Simulation summary

Pt4Co4Ga (I4/mmm) was studied in DFT (r2SCAN), where its volume equals 13 Å³/atom.
Fe2CoGe (P4/mmm, no. 123) was studied in DFT (r2SCAN) (remark: doubtful), where its volume equals 12 Å³/atom.
Within SevenNet-0 (machine-learned potential), Ti4Ru (R-3m) is found to have a volume of 16 Å³/atom.
Within r2SCAN+rVV10, NiPS3 (C2/m) is found to have a volume of 18 Å³/atom.